Simulation summary

Compound	Space group	Case	Theory	Remark	Result
180°-twisted (antiparallel) ZrSe2 bilayer whose stacking slides from AbC AcB to AbC BaC	-	P⊥ = 8 GPa, sites bottom → top, anions uppercase	HSE06-D3(BJ) on r²SCAN+rVV10 geometries	not checked against measurements	change in the electrostatic potential offset (upper vacuum plateau minus lower) -104.3 mV; reversible 2D polarisation P⊥ (half the absolute change in perpendicular dipole moment per unit area) 0.462 pC/m
gas-phase reaction Ti(nPr)Cl3 → TiHCl3 + propene	-	-	ωB97M-V//PBE0-D3(BJ)	not checked against measurements; the saddle lies below the separated products	single-step enthalpy barrier at 298 K 123.0 kJ/mol; Gibbs activation energy of the one-step reaction at 298 K and 1 bar 126 kJ/mol; Gibbs activation energy of the one-step reaction at 500 K and 1 bar 127 kJ/mol; Gibbs activation energy of the one-step reaction at 700 K and 1 bar 128 kJ/mol
an O vacancy with added NH near the interface of amorphous SiO2 on amorphous InGaZnO4	-	3.3 Å into the amorphous InGaZnO4 from interface 1	HSE06	one site in one model; one charge is only metastable; the glass itself may hold the carrier; the passivant doesn't stay bonded at the defect; includes a wider rearrangement of the stack; an unsure charge correction; this method missed its lab check	(+2/+1) charge transition level above the VBM of amorphous InGaZnO4 2.68 eV
beta-Si3N4	#176	Mg_Si-v_N, N sublattice position coordinated by 3 Si atoms, mean separation 1.74 Å, total spin magnetization 1 μB (charge state -2), 0 μB (charge state -3)	DD-r²SCAN	the pair isn't bound at some charges; such barriers missed their lab check, and real ones can be far lower	classical electron-capture energy barrier from the crossing of the configuration-coordinate curves, initial charge -2 0.09 eV; Marcus barrier for conduction-band electron capture by the -2 charge state 0.08 eV
gaseous NbO(OH)	-	name: hydroxooxoniobium	r²SCAN-D4//ωB97X-D3(BJ)	not checked against measurements; a ground state's spin is unsure	adiabatic electron affinity EA_ad 1.06 eV; anion vertical electron detachment energy (VEDE) 1.24 eV
the reaction MoO2I2* → MoO2I* + I* on Mo(321)	-	-	harmonic transition-state theory on rev-vdW-DF2	this method missed its lab check on barriers; it probably has a faster way to split	log10 of the forward rate constant in s⁻¹ at 200 °C 10.7; log10 of the forward rate constant in s⁻¹ at 300 °C 11.1; log10 of the forward rate constant in s⁻¹ at 400 °C 11.3; log10 kb (s⁻¹ per site, unit coverages) at 300 °C 9.5; base-10 logarithm of the reactive sticking coefficient at 300 °C 0.0
C on Si's site with added H near the interface of SiO2 on the polar faces of 4H-SiC	-	5.8 Å into the 4H-SiC from interface 1, the Si face, (0001), of 4H-SiC against SiO2	HSE06	one site in one model; the passivant doesn't stay bonded at the defect	integrated spin density in charge state 0 1 μB; largest atomic Hirshfeld spin population, on C, charge state 0 0.43 μB
chlorine incorporated in place of oxygen in an amorphous oxide of In, Ga and Zn in the atomic ratio 2:2:1	-	site-averaged, Fermi level at the conduction band minimum (n-type limit), ½Cl2 and ½O2 references	DD-PBE0	a learned potential made the glass; not checked against measurements	defect formation energy, q = +1 2.40 eV
Th at the coincidence-site interface joining Ir(111) to TiN(001)	-	1 solute per 1.02 nm², 16:11 surface unit cell match, twist angle 4.3°, TiN strain 3.6% and 0.3%	GGA-PBEsol	not checked against measurements; an idealized interface, with no sites tried inside the TiN	segregation energy at the most stable site, relative to a substitutional site in bulk Ir (negative = favorable segregation) -1.99 eV
sinoite (Si2N2O)	-	C_N-v_O, charge +2, spin 1/2, about C1 symmetry, nucleus: Si with 1 O at 1.61 Å, 2 N at 1.70 to 1.75 Å and 1 C at 1.80 Å, 1.8 Å from the atom with the most spin	DD-PBE0 on HSE06 geometries	-	Voronoi spin population of the atom 0.015 electrons
Mn_4 adsorbed on NH-for-N substituted TiN(111) (the next N layer fully replaced by NH)	-	-	r²SCAN+rVV10	an idealized termination; this method missed its lab check; reactions weren't searched for, so a lower one may exist	energy of the configuration with broken surface bonds relative to the lowest-energy intact one -1.28 eV
gas-phase ion-pair formation e⁻ + AlH(OEt) → Al(OEt)⁺ + H⁻ + e⁻	-	-	CCSD(T)//ωB97X-D3(BJ)	not checked against measurements	thermochemical threshold at 0 K 9.35 eV
wurtzite AlN with 12.5% Mg and 4.17% W on the cation sublattice	-	zero stress, one Al40Mg6W2N48 special quasirandom structure (SQS)	r²SCAN+rVV10	this method missed its lab check	electromechanical coupling coefficient k_t² 10.9 %
clean Ru(0001)	-	RuO4 adsorbed on a full inhibitor layer of CF3COOH (bound by CF3COOH → C2O2F3* + ½ H2; 6.3 per nm²), 1.57 nm² periodic slab, gas held at 10 Pa	transition-state theory on optB88-vdW//r²SCAN+rVV10	not checked against measurements; it binds more strongly between the inhibitors; with estimated vibrations	base-10 logarithm of the equilibrium fractional coverage of the intact adsorbate at 250 °C, without reactions -9.1
TaCl2 on the Si-terminated (10-12) surface of TaSi2	-	-	rev-vdW-DF2	this method missed its lab check	formation energy relative to Ta(s), HCl(g) and H2(g) -2.91 eV
the reaction CH2CCH* → CHCCH* + H* on Cu(111)	-	-	r²SCAN+rVV10//rev-vdW-DF2	the same calculation in rev-vdW-DF2 missed its lab check	forward barrier Ea,fwd, referenced to the adsorbed reactant 1.34 eV
HF-modified H:Si0.5Ge0.5(100)-(2×1) (2.4 added HF/nm², originally one H per dimer atom)	-	recoil ejection of GeH2 from the surface, kick along the outward normal to the group GeH2 as a whole, which has 1 Ge-Si and 1 Ge-Ge bonds to the surface and whose Ge lies 2.98 Å below the highest atom, 1.22 nm² cell at 0 K, one trajectory after a recoil of 5.64 eV	r²SCAN molecular dynamics	-	max. GeH2 restoring force 3.30 eV/Å; GeH2 displacement along the outward normal at peak force 1.07 Å; emission angle θ with respect to the surface normal as the GeH2 comes clear 5 °; tangential translational energy of the GeH2 fragment as it breaks free of the surface 0.00 eV; KE_rot + KE_vib of GeH2 as it clears the surface 0.05 eV; substrate kinetic energy as GeH2 escapes from the surface 0.81 eV
the gas-phase dissociative electron attachment e⁻ + Ni(allyl)2 → Ni(allyl)⁻ + allyl	-	-	r²SCAN-D4//ωB97X-D3(BJ)	not checked against measurements	thermochemical threshold at 0 K 2.85 eV
amorphous InGaZnO4 of low density (5.24 g/cm³)	-	O atom (bonded to 2 In and 2 Zn at 1.92 to 2.23 Å), defect-free, quenched sample 3	r²SCAN with semicore states	such values missed their lab check; a learned potential made the glass	¹⁷O NMR quadrupolar coupling parameter C_Q 1.98 MHz
Ir/Ir(111), single adatom at a B-type step with alternating Ir and Ru edge atoms	-	-	RPBE	the added element's arrangement is assumed	ΔE(terrace → step foot) -0.895 eV
(21-32) twin boundary in TiB2 with the AlB2 structure	-	-	r²SCAN	-	largest interstitial site radius, taken to the nearest atomic centre rather than the atom's surface 1.87 Å
SiH3 adlayer on the Ni/Si-terminated NiSi(010) surface (b < a < c)	-	slab area 1.16 × 10⁻¹⁴ cm² per cell	rev-vdW-DF2	-	WF at 3.5 per nm² 4.65 eV; mean net charge per adsorbate from Bader analysis, coverage 3.5 per nm² -0.03 e; WF at 4.3 per nm² 4.54 eV; mean net charge per adsorbate from Bader analysis, coverage 4.3 per nm² -0.09 e; WF at 5.2 per nm² 4.61 eV; mean net charge per adsorbate from Bader analysis, coverage 5.2 per nm² -0.08 e
hexagonal ZnO	#186	Cu substituting for Zn at a prismatic stacking fault (PSF) on (11-20), displacement vector 1/2[1-101], charge state -1	PBEsol on r²SCAN geometries	not checked against measurements; the charge may not stay on the guest	E_seg at the site nearest the fault plane, negative for binding -0.252 eV
a Ga dangling bond (backed by three N) near the interface of Si3N4 on the polar faces of GaN	-	0.6 Å into the GaN from interface 1, the Ga face, (0001), of GaN against Si3N4, total charge 0, reaction: Ga-H + H′2 → Ga-H′ + HH′	HSE06 + transition-state theory with a kT/h prefactor	one path at one site in one model; the H2 is bound to the site; not checked against measurements	log10 kf (kf in s⁻¹, ZPE-corrected) at 125 °C 3.4; log10 kf (kf in s⁻¹, ZPE-corrected) at 400 °C 7.5
ZB GaAs	-	v_As-v_Ga, charge +1, spin 1/2, about Cs symmetry, nucleus: Ga with 4 As at 2.44 to 2.50 Å, 5.91 Å from the atom with the most spin, mean of 2 alike	DD-PBE0 on HSE06 geometries	sensitive to the k-mesh	Voronoi spin population of the atom 0.021 electrons
(N2)_i in amorphous In–Ga–Zn–O (In:Ga:Zn = 4:2:3)	-	void-adjacent site where it sits as molecular N2 in charge state 0, neither N bonded to a metal, EF at the CBM, relative to N2 gas	HSE06	a learned potential made the glass; not checked against measurements; without dispersion; one site in one model	defect formation energy, q = 0 1.27 eV
Y,Ta-codoped polar orthorhombic HfO2 (Pca2₁) with 6.25% Y and 6.25% Ta on the cation sites	-	(001) film, in-plane biaxial strain 0%, a single quasi-random Hf28Y2Ta2O64 configuration	LDA	not checked against measurements	average clamped static dielectric constant 21.7; low-frequency dielectric constant along the growth direction at constant strain 21.5; mean optical dielectric constant 5.19; static relative permittivity εr along the long axis a at constant strain 19.5; constant-strain static dielectric constant, b-axis component 24.2; εcc(0) at fixed strain, c being the polar axis 21.5
tetragonal CuAl2	#140	Ir_Cu center	PBEsol + defect scattering theory	not checked against measurements	orientationally averaged specific residual resistivity (dilute limit) 4.78 μΩ cm per at.%
a-SiOC (9 at.% C, H-free, Si42C10O64 supercell)	-	reaction Si-C + HF → Si-F + H-C of one molecule with one Si-C bond, one representative site: d(Si–C) = 1.89 Å, attacked Si neighbors 3 O + 1 C, leaving C neighbors 4 Si, ∠Si–C–Si = 107°, 114°, 117° from this bond	transition-state theory on r²SCAN+rVV10	not checked against measurements; the glass is a bond-switching model; no tunnelling or back reaction	log₁₀ A (pre-exponential factor A in s⁻¹, with zero-point correction, 25 °C) 14.3; decadic logarithm of the rate coefficient in s⁻¹ for a molecule in the site neighbouring the bond at 400 °C -4.0; log₁₀ of the pseudo-first-order rate constant per bond in s⁻¹, in equilibrium with gas at 1 bar and 400 °C -8.3; log₁₀ A (pre-exponential factor A in s⁻¹, with zero-point correction, 400 °C) 13.4; decadic logarithm of the rate coefficient in s⁻¹ for a molecule in the site neighbouring the bond at 900 °C 3.1; log₁₀ of the pseudo-first-order rate constant per bond in s⁻¹, in equilibrium with gas at 1 bar and 900 °C -2.4
non-crystalline SiO2 bearing 4.1 surface OH groups per nm²	-	reaction O-H* + SiH2I2 → O-SiHI2* + H2 (first ligand exchange), simulation box cross-sectional area: 1.45 nm2	HSE06-D3(BJ)//r²SCAN+rVV10 with a ωB97M-V cluster correction	r2SCAN+rVV10 missed its lab check on barriers; a lower path may exist; one patch of a glass that a learned potential made	energy barrier relative to the adsorbed reactants 1.66 eV; energy of the activated complex with the isolated reactants taken as zero 0.72 eV; back-reaction barrier from the surface-bound products 2.11 eV; overall Ea (max. rise from any state to a later state, incl. desorption) 1.66 eV
coherent Rh(111)/Ru(0001) interface doped with Cl	-	solute coverage 1 atom per 0.75 nm², 1:1 coincidence cell, 0° rotation, Ru strained -0.6% and -0.6%	RPBE	the same calculation in r2SCAN missed its lab check; an idealized interface, with no sites tried inside the Ru; the conductor would break within itself first	change in ideal work of separation per segregant atom, Rice-Wang thermodynamic model, segregant on the Rh fracture surface (negative if embrittling) -4.58 eV
cubic ZnTe	#216	substitutional Mn solute on the Zn site at a coherent (111) twin boundary, ortho-twin, in the 0 charge state	PBEsol on r²SCAN geometries	not checked against measurements	E_seg at the site nearest the fault plane, negative for binding -0.011 eV